Simulation summary

Task: estimate the DFT (PBEsol) result for Al randomly substituted for Rh in AlRh (Pm-3m, no. 221) (c = 11.8/100 per lattice site, or 24% relative to Rh sites only) (remark: a cell changed shape, which a film might not allow).
Answer: shortest Rh–Rh distance 2.85 Å, minimum interatomic distance r_min for Rh-Al pairs 2.45 Å and shortest Al–Al distance 2.52 Å